{"formula": "La2SiO5 (10-1)/CaO (100) interface, lattice match 2", "xc": "r2SCAN+rVV10", "work of separation [J/m²]": 0.658, "shortest distance across [Å]": 2.33, "interface dipole [eV]": 0.986}
{"formula": "GaAs (110)/CaSe (100) interface, lattice match 2", "xc": "r2SCAN+rVV10 with HSE06 band edges", "valence offset (film less substrate) [eV]": 1.07, "conduction offset (film less substrate) [eV]": -0.469}
{"formula": "tetradymite-type Sb2Te2Se", "sg": "R-3m", "xc": "r2SCAN+D4", "magnetic moment [μB per atom]": 0.0}
{"formula": "ZnAl2S4 (110)/Cu2O (110) interface", "xc": "r2SCAN+rVV10", "work of separation [J/m²]": 1.08, "shortest distance across [Å]": 1.78, "interface dipole [eV]": 0.932}
{"formula": "Im-3m Mo(110) on I-42d AgAlTe2(101), fit 2", "xc": "r2SCAN+rVV10", "remark": "this method failed a lab check: work of separation", "work of separation [J/m²]": 2.08}
{"formula": "ZrN (100) on top of cubic C (100), lattice match 4", "xc": "r2SCAN+rVV10 with HSE06 band edges", "remark": "this method failed a lab check: a barrier's change between two metals on one substrate", "electron barrier [eV]": 4.16, "hole barrier [eV]": 1.14}
{"formula": "Rb2PtCl6 (110)/Ge (110) interface, lattice match 2", "xc": "r2SCAN+rVV10 with HSE06 band edges", "valence offset (film less substrate) [eV]": -2.00, "conduction offset (film less substrate) [eV]": 0.340}
{"formula": "TiSi2 contact on GaP (110)", "xc": "r²SCAN", "interface energy [J/m²]": 1.38}
{"formula": "tetragonal BaTiO3 (110)/cubic ZrO2 (110) interface", "xc": "r2SCAN+rVV10", "work of separation [J/m²]": 1.84, "shortest distance across [Å]": 1.93, "interface dipole [eV]": 0.0804}
{"formula": "RbSmO2 (0001)/InP (100) interface", "xc": "r2SCAN+rVV10", "work of separation [J/m²]": 0.305, "shortest distance across [Å]": 3.53, "interface dipole [eV]": -2.08}
{"formula": "P3121 Te(10-10) on I-42d AgAlSe2(101)", "xc": "r2SCAN+rVV10 with HSE06 band edges", "valence offset (film less substrate) [eV]": 0.890, "conduction offset (film less substrate) [eV]": -1.01}
{"formula": "ScSi (010)/Bi2O3 (10-1) interface", "xc": "r2SCAN+rVV10", "remark": "this method failed a lab check: work of separation", "work of separation [J/m²]": 1.82}
{"formula": "Pt (111)/MgB9N (0001) interface", "xc": "r2SCAN+rVV10", "shortest distance across [Å]": 2.20, "interface dipole [eV]": 1.55}
{"formula": "NbGaF6(01-12) surface", "sg": "R-3", "xc": "r²SCAN", "ionization energy [eV]": 7.5}
{"formula": "GaAs/InP (substrate: In0.25Ga0.75As(001))", "xc": "HSE06 + SOC", "electron barrier from the first layer into the second [eV]": -0.0315, "hole barrier from the first layer into the second [eV]": 0.417, "theoretical first layer's gap [eV]": 1.03, "theoretical second layer's gap [eV]": 1.41, "measured": "the interface of InP with GaAs: conduction band offset = 0.43 eV (in size)"}
{"formula": "Nb3Se4 (10-10)/InGaAs2 (100) [zincblende (110)] interface", "xc": "r2SCAN+rVV10", "remark": "this method failed a lab check: work of separation", "work of separation [J/m²]": 0.981}